DFT results

crystal & space group & case & functional & remark & result \\
\hline
molybdenum mononitride (MoN) & P6_3/mmc, #194 & (0001)-plane biaxial strain: +1% & PW91 & - & near-Fermi-level density of states (DOS, window half-width ≈ 0.2 eV) 0.379 states/eV per atom \\
hcp rhenium & - & +1.5% biaxial strain in (0001), no Poisson relaxation & PBEsol & - & near-Fermi-level density of states (DOS, window half-width ≈ 0.2 eV) 0.847 states/eV per atom; energy relative to the unstrained structure 18.75 meV atom⁻¹; average in-plane stress (tensile positive) 12.97 GPa \\
WMo & R-3m & - & PBEsol & - & near-Fermi-level density of states (DOS, window half-width ≈ 0.2 eV) 0.756 states/eV per atom; mean Fermi speed 6.842 10⁵ m/s \\
HfSnSe2Te2 & P2/m & - & rVV10 & - & near-Fermi-level density of states (DOS, window half-width ≈ 0.2 eV) 0.433 states/eV per atom \\
Hf3Co3GeSi2 & P-6, #174 & - & rVV10 & - & near-Fermi-level density of states (DOS, window half-width ≈ 0.2 eV) 0.678 states/eV per atom; spin polarization P close to the Fermi level 4.53 %; maximum local spin moment 0.262 Bohr magnetons \\
Cd3Al & P4/mmm, #123 & - & PBE+SOC & - & near-Fermi-level density of states (DOS, window half-width ≈ 0.2 eV) 0.338 states/eV per atom \\
TaNbN2 & P-6m2 & -2.4% biaxial strain in the (0001) plane & LDA & - & near-Fermi-level density of states (DOS, window half-width ≈ 0.2 eV) 0.070 states/eV per atom \\
Hf3VCN3 & I4mm, #107 & - & PBE & doubtful & near-Fermi-level density of states (DOS, window half-width ≈ 0.2 eV) 0.444 states/eV per atom \\